First-principles data

According to RPBE, a supported Ag_4 cluster on bare RuO₂(110) (lowest form found, unreacted with the surface) (remark: the same calculation in r2SCAN+rVV10 missed its lab check; the slab's magnetism may be an artefact) has a per-atom dissociation energy of the supported cluster into isolated adatoms of 0.51 eV, an energy cost of splitting off one atom as an isolated adatom of 0.37 eV, a ΔE per atom relative to bulk metal of 0.50 eV, a mean adsorption energy per atom relative to free atoms (positive = exothermic) of 1.51 eV and a fragmentation energy into adsorbed clusters of 2 and 2 atoms of 0.30 eV.